| formula | case | method | unit-cell edge length a [Å] | unit-cell parameter c [Å] | volumetric mass density [g cm⁻³] | mean distance to the closest neighbouring atom [Å] | min. C–1NN distance [Å] | distance from carbon to the furthest atom in its first coordination sphere [Å] | measured |
|---|---|---|---|---|---|---|---|---|---|
| AlTa3C2 MAX phase | +2% uniaxial strain along [1-100] | DFT (PBE) | 3.145 | 19.16 | 12.15 | 2.311 | 2.194 | 2.242 | unstrained AlTa3C2 (MAX phase, P63/mmc): a = 3.09, c = 19.15 Å; unstrained AlTa3C2 (P63/mmc): density 12.2 g/cm³ (theoretical density from lattice parameters) |